Crystal  Case  Method  Remark  Result
amorphous In-Ga-Zn-O (In:Ga:Zn = 2:2:1)  O atom (neighbours Ga at 1.80 Å (which has 4 O), Zn at 2.06 Å (5 O), In at 2.09 Å (6 O)), pristine structure from quench run 4, 1 eV line broadening, absolute energy scale set by the measured peak of ZnO  LAK with a full core hole on r²SCAN geometries  such values missed their lab check; a learned potential made the glass  oxygen K-edge XAS onset (0.25 Mb cross-section threshold) 531.55 eV; center of mass of the O K-edge XAS spectrum between 528 and 548 eV 538.64 eV; energy of the 1st of 3 peaks in the oxygen K-edge X-ray absorption spectrum 533.8 eV; energy of the 2nd of 3 maxima in the oxygen K-edge X-ray absorption spectrum 539.3 eV; O K-edge XAS peak energy E_peak (3rd of 3) 544.5 eV
amorphous InGaZnO4 (a-InGaZnO4)  O atom (of a hydroxyl; neighbours Ga at 1.89 Å (which has 5 O), In at 2.08 Å (5 O); H at 1.013 Å; 1.01 Å from the defect) at interstitial H (charge +1; as a hydroxyl; nearest metals Ga at 2.5 Å, In at 2.6 Å, In at 2.7 Å, In at 2.9 Å and Ga at 2.9 Å), convolved with a 1 eV broadening function, energies calibrated on the observed peak of ZnO  r²SCAN with half a core hole  such values missed their lab check; a learned potential made the glass; includes a lasting rearrangement of the glass  oxygen K-edge XAS onset (0.25 Mb cross-section threshold) 532.74 eV; center of mass of the O K-edge XAS spectrum between 528 and 548 eV 540.42 eV; energy of the 1st of 2 peaks in the oxygen K-edge X-ray absorption spectrum 536.1 eV; energy of the 2nd of 2 maxima in the oxygen K-edge X-ray absorption spectrum 542.2 eV
amorphous In-Ga-Zn-O (In:Ga:Zn = 3:1:1)  O atom (neighbours Ga at 1.86 Å (which has 4 O), In at 2.12 Å (5 O), In at 2.37 Å (6 O); 2.2 Å from the defect) at an O vacancy (charge +2; the missing O was bonded to 2 In and 1 Ga; nearest metals Ga at 1.9 Å, In at 2.2 Å, In at 2.2 Å, In at 3.4 Å and In at 3.8 Å), convolved with a 1 eV broadening function, energies calibrated on the observed peak of ZnO  LAK with a full core hole on r²SCAN geometries  such values missed their lab check; a learned potential made the glass; includes a lasting rearrangement of the glass  oxygen K-edge XAS onset (0.25 Mb cross-section threshold) 531.28 eV; center of mass of the O K-edge XAS spectrum between 528 and 548 eV 538.29 eV; energy of the 1st of 4 peaks in the oxygen K-edge X-ray absorption spectrum 533.3 eV; energy of the 2nd of 4 maxima in the oxygen K-edge X-ray absorption spectrum 538.1 eV; O K-edge XAS peak energy E_peak (3rd of 4) 543.0 eV; photon energy of the 4th of 4 absorption maxima at the oxygen K edge 546.2 eV
amorphous In-Ga-Zn-O (In:Ga:Zn = 5:1:3)  O atom (neighbours Zn at 1.97 Å (which has 4 O), In at 2.13 Å (5 O), In at 2.22 Å (4 O), In at 2.35 Å (6 O); 2.66 Å from the defect) at an O vacancy (charge 0; the missing O was bonded to 3 In and 1 Ga; nearest metals In at 2.0 Å, In at 2.1 Å, In at 2.3 Å, Ga at 2.6 Å and In at 3.5 Å), convolved with a 1 eV broadening function, energies calibrated on the observed peak of ZnO  LAK with a full core hole on r²SCAN geometries  such values missed their lab check; a learned potential made the glass; it may ionize in a larger cell  oxygen K-edge XAS onset (0.25 Mb cross-section threshold) 530.99 eV; center of mass of the O K-edge XAS spectrum between 528 and 548 eV 538.14 eV; energy of the 1st of 2 peaks in the oxygen K-edge X-ray absorption spectrum 533.7 eV; energy of the 2nd of 2 maxima in the oxygen K-edge X-ray absorption spectrum 535.4 eV